Simulation summary

otherwise H-covered Si(110), reaction GeCl3* + H* → GeCl2* + HCl(g) (elimination from an adsorbed fragment; the group's Cl leaves with the other site's H, and its Ge atom bonds to that site) at two bonded surface atoms (Ge-GeCl3 and Ge-H), 1.25 nm² cell
functional: HSE06-D3(BJ)//r²SCAN+rVV10 with a ωB97M-V cluster correction
remark: not checked against measurements
reaction energy (to the separated products): 2.24 eV
reaction energy (to the adsorbed products, before desorption): 2.01 eV
desorption energy of the gaseous product: 0.23 eV

CF₂ on AlN(101̄0) (F on every top Al, H on every top N, one each), adsorbed without dissociation, 1.08/nm²
functional: r²SCAN+rVV10
remark: at best metastable, as a reacted form is lower in r2SCAN+rVV10
net Bader charge on the adsorbate: 0.03 e
vacuum level shift on adsorption: -0.38 eV

amorphous Ga-Zn oxide (Ga:Zn = 2:1), Ga atom (bonded to 5 O at 1.84 to 2.00 Å), defect-free, quenched sample 4
functional: r²SCAN with semicore states
remark: such values missed their lab check; a learned potential made the glass
quadrupole coupling C_Q of ⁷¹Ga: 5.6 MHz

α-Al2O3 (R-3c), Ga on Al's site next to interstitial H, net spin 0 μB at charge +1 and 1 μB at charge 0, in a metastable form at charge 0
functional: r2SCAN
remark: one charge is never the lowest (negative U); such values missed their lab check
relaxation energy (charge +1, from the geometry of charge 0): 1.86 eV
Huang Rhys factor (charge +1, from the geometry of charge 0): 31
effective phonon energy (charge +1, along the +1/0 configuration coordinate): 55 meV
effective phonon energy (charge 0, along the +1/0 configuration coordinate): 50 meV
emission width at 0 K (hole capture at charge 0): 0.74 eV

InGaZnO₄ (amorphous, quench rate = 270 K/ps), O atom (of a hydroxyl; neighbours In at 2.15 Å (which has 5 O), Zn at 2.30 Å (5 O), In at 2.42 Å (5 O); H at 0.974 Å; 0.97 Å from the defect) at interstitial H (charge +1; as a hydroxyl; nearest metals Zn at 2.6 Å, In at 2.6 Å, In at 2.7 Å, Zn at 2.9 Å and Ga at 3.2 Å), spectrum broadened by 1 eV, photon energies calibrated using the experimental ZnO peak
functional: r²SCAN with a full core hole
remark: not checked against measurements; a learned potential made the glass; includes a lasting rearrangement of the glass
peak cross-section of the O K-edge absorption (the only peak): 1.35 Mb

Ge(100)-(2×1), with one OH and one H on each dimer, and every OH on the same side of the row, W atom (in F5W; bonded to 5 F, and to O of the surface) of the adsorbed product of the step O-H* + WF6 → O-WF5* + HF, coverage 0.78 per nm²
functional: r²SCAN ΔSCF on r²SCAN+rVV10 geometries
remark: not checked against measurements; the product may have lower forms; less sure, as electrons probably drifted into a level that the hole pulls down; less sure for a transition metal in a compound
core-level W 4f7/2 binding-energy shift (relative to W bonded to 6 F in gaseous WF6): -5.19 eV
final-state (screening) part of the W 4f7/2 shift (relative to W bonded to 6 F in gaseous WF6): -3.52 eV

hydroxylated (101) face of α-cristobalite SiO₂ with 4.9 OH nm⁻² present as single silanols, band of the Si-O stretch of O bonded to Hf and Si (mixed with the Hf-O stretch of O bonded to Hf and Si; one mode per cell) at the reacting site after the step Hf-O-H* + AlMe3 → Hf-O-AlMe2* + CH4 (earlier: HfCl4 binds at O-H and loses Cl as HCl, then H2O replaces the grafted group's Cl with OH, releasing HCl (three times)), computational cell 1.6 nm² in area
functional: rev-vdW-DF2
remark: the product may have lower forms
mean length of the stretching bonds: 1.627 Å

W on Ga's site with added H near the interface of amorphous Al2O3 on β-Ga2O3(-201), 2.3 Å into the β-Ga2O3 from interface 1
functional: r2SCAN
remark: one site in one model; one charge is only metastable; the passivant doesn't stay bonded at the defect; its depth differs with its charge; not checked against measurements
transition level above valence band of β-Ga2O3 (+2/+1): 3.50 eV
transition level above valence band of β-Ga2O3 (+2/0): 3.21 eV

3C-CSi, interstitial P, 1E20 defects/cc, defect charge +1, free-carrier scattering off
functional: HSE06 (partly with r²SCAN force constants) + T-matrix and Boltzmann transport
remark: the same calculation in r2SCAN missed its lab check on dopants that give free carriers; the defect's scattering is probably a little low; may not be converged in the phonon mesh; from a small supercell, whose images affect the defect strongly
lattice thermal conductivity at 200 K: 266 W/(m K)
lattice thermal conductivity at 400 K: 154 W/(m K)
lattice thermal conductivity at 600 K: 113 W/(m K)

monolayer of WS2, one impact of a neutral 25 eV Ar atom, incident along the normal, on a line that passes 1.08 Å from S at the top and 1.12 Å from W 1.6 Å below the top, slab at 0 K, at the moment of the greatest force on the projectile
functional: PBEsol on r²SCAN geometries
remark: not checked against measurements; one trajectory, not a mean
potential energy (relative to the slab at rest and the projectile far away): 9.97 eV

the aqueous cleavage of the Si-Si bond of SiF3-Si(SiH3)(GeH3)2 (a cluster model of SiGe) by OH⁻, 3 further explicit waters, etchant at 1 mol/L, associative path
functional: LC-ωPBE-D3(BJ)/SMD//B3LYP-D4
remark: this method missed its lab check; no saddle was found, so a constrained structure stands in for it
Gibbs energy of the first transition state relative to the separated reactants (Si-O forms and H transfer, 25 °C): 40.2 kJ/mol

wurtzite OZn (#186), substitutional Ag impurity at the Zn site next to a substitutional N impurity at the O site, charge +3, spin 1/2, about Cs symmetry, nucleus: Zn with 4 O at 1.91 to 2.00 Å, 4.39 Å from the atom with the most spin, mean of 2 alike
functional: PBEsol on HSE06 geometries
quadrupole coupling eQVzz/h of ⁶⁷Zn: -13.9 MHz
net spin on the atom (in its Voronoi cell): -0.001 electrons

Si(111) with one H on each top Si atom, etch step Cl2(g) → Cl (on a further Si) + Cl (on a further Si), with the surface's Si-Si and Si-Si parted, and Si-H formed (the first reaction of Cl2 near the Si-Si back bond of (*Si)2SiCl2; once the site has reacted with 1 HCl), periodic surface cell, 1.15 nm² in area
functional: r²SCAN+rVV10
zero-point correction to the activation barrier (from the adsorbed state): -0.04 eV
zero-point correction to the transition-state energy (relative to the separated reactants): -0.03 eV
zero-point correction to the adsorption energy before reaction: 0.01 eV
zero-point correction to the reaction energy (from the separated reactants to the product): 0.01 eV

Zn-doped Si (Fd-3m, 3.12 at.% substitutional Zn, 1.5×10²¹ cm⁻³), periodic dopants in charge state q = 0, undoped lattice parameters from r2SCAN, w/o SOC
functional: HSE06 on r²SCAN geometries
remark: not checked against measurements; unreliable, as the coarse k-mesh may polarize the carriers falsely
spin splitting of the valence band edge (minority minus majority): 0.481 eV
spin splitting of the conduction band edge (minority minus majority): 0.040 eV

ZB AsGa, substitutional Sc impurity at the Ga site, charge 0, atom: Ga with 4 As at 2.44 to 2.46 Å, 4.0 Å from the defect
functional: r2SCAN
Bader charge of Ga (ground state): 0.67 e
change in the Bader charge of Ga (from the perfect crystal): 0.00 e

fully oxygen-covered TiN(111), with the O adatoms extending the N sublattice and a third of them carrying H, C atom (bonded to 2 F, and to O and Ti of the surface) of intact adsorbed CF2, adsorbate coverage of 1.08 per nm²
functional: r²SCAN on r²SCAN+rVV10 geometries
remark: an idealized termination; at best metastable, as a reacted form is lower
Bader charge of C (ground state): 1.46 e
Bader charge of C (with the core hole, counting its charge): 0.72 e
adsorbate's gain of Bader electrons with the core hole (which overstates the charge transfer): 1.06

gold diffusion in bulk face-centered cubic rhodium
functional: PBEsol
remark: the same calculation in r2SCAN missed its lab check
migration barrier of the pair of substitutional Au and a vacancy on Rh sites: 2.02 eV

isolated Co adatom on Ru(0001) with 25% Pb in the top layer
functional: PBEsol
remark: the same calculation in r2SCAN+rVV10 missed its lab check on metal adatoms; a lower site may have been missed; the added element's arrangement is assumed; one such structure, met by chance
adsorption energy from the free atom, once it has entered or rearranged the surface: -6.484 eV

amorphous InGaO_x (In/Ga = 1/2), Ga atom (bonded to 5 O; 2.63 Å from the defect) at an O vacancy (charge 0; the missing O was bonded to 2 Ga; nearest metals Ga at 1.6 Å, Ga at 1.7 Å, Ga at 2.6 Å, In at 3.3 Å and In at 3.5 Å)
functional: r2SCAN
remark: not checked against measurements; a learned potential made the glass; with the core hole its sign may differ
initial-state Ga 1s binding-energy shift (relative to its element's mean in the defect-free film): -0.10 eV
initial-state Ga 1s binding-energy shift (relative to the same atom without the defect): -0.01 eV

an Al vacancy near the interface of SiO2 on the polar faces of Al0.25Ga0.75N, 5.8 Å into the Al0.25Ga0.75N from interface 1, the metal face, (0001), of Al0.25Ga0.75N against SiO2, at a site bonded to 4 N
functional: HSE06
remark: one site in one model
net spin moment (charge state -3): 0.00 μB
shortest distance across the vacancy, N-N (charge state -3): 3.49 Å

CoSi₂ (#225), substitutional F (F_Si) in the off-centre configuration
functional: RPBE
remark: not checked against measurements
formation energy relative to that of F's most stable site (extreme Co-rich limit, where a native defect costs no energy): 0.69 eV

m-O₂Zr, substitutional Cl impurity at the O site next to a substitutional La impurity at the Zr site, minimum-energy configuration at every charge state
functional: r2SCAN
remark: not checked against measurements
lowest principal value of the elastic dipole (positive if it expands the crystal) (charge +2, Fermi level at the valence band top): 16.1 eV
middle principal value of the elastic dipole (positive if it expands the crystal) (charge +2, Fermi level at the valence band top): 28.2 eV
highest principal value of the elastic dipole (positive if it expands the crystal) (charge +2, Fermi level at the valence band top): 30.9 eV

IM2 in H2O-driven scission of the Ge–O bond of the GeO₂ model cluster Ge(OGeH₃)₂(OH)–OGeH₃ in water, 3 further explicit waters, in pure water, associative path; at this point: adduct
functional: ωB97M-V/SMD//B3LYP-D4
Ge-O Wiberg bond order (bond to the leaving group): 0.33
intrinsic atomic orbital charge on the central Ge: 1.70 e
intrinsic atomic orbital charge on the leaving O: -0.78 e

InN (P63mc) with S on 1.39% of the N sites (4.5×10²⁰ cm⁻³), periodic array of neutral dopants, at the undoped r2SCAN lattice, no spin-orbit coupling
functional: LAK on r²SCAN geometries
remark: not checked against measurements
shift of the valence band edge on doping (aligned at the host's cores): -0.024 eV
spectral weight kept by the valence band edge: 99 %
share of the valence band edge on S: 0.2 %
shift of the conduction band edge on doping (aligned at the host's cores): -0.003 eV
spectral weight kept by the conduction band edge: 99 %
share of the conduction band edge on S: 0.4 %

clean InAs(110), reaction Bi(CH3)3(g) → Bi(CH3)2* + CH3* (dissociative adsorption; Bi(CH3)2 goes to the As atom and CH3 to the In atom) at two bonded surface atoms (bare In and bare As), 1.57 nm² cell
functional: rev-vdW-DF2//r²SCAN+rVV10
remark: not checked against measurements
adsorption energy before reaction (negative if bound): -0.68 eV
reaction energy (from the separated reactants to the product): -1.02 eV

zircon-type O₄SiZr, substitutional F impurity at the O site next to an O vacancy defect, -2 charge state, S = 1/2, symmetry close to Cs
functional: r²SCAN on HSE06 geometries
net spin on all the F atoms: 0.00 electrons
net spin on all the O atoms: 0.24 electrons
net spin on all the Si atoms: 0.19 electrons
net spin on all the Zr atoms: 0.57 electrons

non-crystalline In–Ga–Zn oxide with [In]:[Ga]:[Zn] = 5:1:6, O atom (bonded to 3 In and 1 Zn; 3.03 Å from the defect) at interstitial H (charge -1; as H on metal; nearest metals In at 1.9 Å, In at 2.1 Å, Zn at 2.7 Å, Zn at 2.9 Å and In at 3.1 Å)
functional: LAK on r²SCAN geometries
remark: such values missed their lab check; a learned potential made the glass; usually not the lowest form at this charge; the sign means little, as η is near 1
quadrupole coupling C_Q of ¹⁷O: -3.34 MHz

SiH₂(CH₃)₂(a) → SiH(CH₃)₂(a) + H(a) on the Pt(111) facet
functional: RPBE//rev-vdW-DF2
remark: it probably has a faster way to split; no saddle was found on the path; a reactant or product has no intact minimum
energy of the proposed path's top relative to the gas-phase reactant: 0.26 eV

reaction of H₃PO₄(aq) with the low-k SiOCH model cluster Si(OH)₂F-CH₃ that cleaves the Si–C bond, 3 added explicit waters, c(etchant) = 1 mol/L, along the associative path
functional: ωB97M-V/SMD//B3LYP-D4
remark: this method missed its lab check
electronic energy of the reactant complex relative to the separated reactants: -48.2 kJ/mol
electronic energy of the first transition state relative to the separated reactants (Si-O forms): -19.2 kJ/mol
electronic energy of the intermediate relative to the separated reactants (adduct): -26.8 kJ/mol
electronic energy of the second transition state relative to the separated reactants (Si-C breaks and 2 H transfers): 102.6 kJ/mol
electronic energy of the product complex relative to the separated reactants: -121.4 kJ/mol

amorphous In-Zn oxide (In:Zn = 5:1), O atom (neighbours In at 2.06 Å (which has 6 O), In at 2.07 Å (6 O), In at 2.20 Å (6 O)), defect-free, quenched sample 3, 1 eV broadening, energy scale calibrated to ZnO's measured peak
functional: r²SCAN with half a core hole
remark: not checked against measurements; a learned potential made the glass
peak cross-section of the O K-edge absorption (1st of 2 peaks): 1.07 Mb
peak cross-section of the O K-edge absorption (2nd of 2 peaks): 0.87 Mb

O vacancy with 2 added H atoms near the amorphous La₂O₃/amorphous SiO₂ interface, 1.8 Å from interface 1 on the amorphous La₂O₃ side
functional: r2SCAN
remark: one site in one model; a metastable level in HSE06; includes a wider rearrangement of the stack; the same calculation in HSE06 missed its lab check
transition level above valence band of amorphous La2O3 (+2/+1): 3.25 eV
transition level above valence band of amorphous La2O3 (+1/0): 1.96 eV

Pd (#225), tensile loading in the [111] direction, uniaxial stress state
functional: RPBE
remark: past the first instability in r2SCAN
true tensile stress (at 25% tensile strain): 18.9 GPa
true tensile stress (at 27.5% tensile strain): 18.8 GPa
true tensile stress (at 30% tensile strain): 18.6 GPa
true tensile stress (at 32.5% tensile strain): 18.2 GPa